DFT results

Task: estimate the HSE06-D3(BJ)//r2SCAN+rVV10 result for the reaction O-H* + O-Mg(OH)* → (O)2Mg* + H2O (condensation; following O-H* + MgCp2 → O-Mg(C5H5)* + CpH and then O-Mg(C5H5)* + H2O → O-Mg(OH)* + CpH; the grafted Mg is bonded to one O and two OH of the surface) on OH-functionalized amorphous SiO2 (4.1 groups/nm²) (lateral cell size 1.45 nm²) (remark: one patch of a glass that a learned potential made; the starting surface has a lower form).
Answer: E_LUMO − E_vac of the slab after reaction, with any gaseous byproduct removed -1.78 eV